SiH2CH3 on the Si-terminated RhSi(011) surface (MnP type, axes b < a < c) with a precoverage of 20.2 Rh per nm² (1.58 nm² surface supercell) was studied in rev-vdW-DF2, where its minimum bond length from adsorbed-species silicon to surface rhodium equals 2.30 Å, its minimum bond length from adsorbed-species hydrogen to surface rhodium equals 1.65 Å, its internal C-H bond length of the adsorbate equals 1.10 Å, its internal C-Si bond length of the adsorbate equals 1.87 Å and its maximum Si-H bond length within the adsorbate equals 1.85 Å.